Calculated properties

Q: What does DFT-r2SCAN give for V2FePt3 (space group C2/m)?
A: The largest site-resolved magnetic moment is 3.19 μB, the saturation magnetisation μ_0M_s is 0.00 T and the magnitude of the spin polarisation of the Fermi-level density of states is 0.0 %.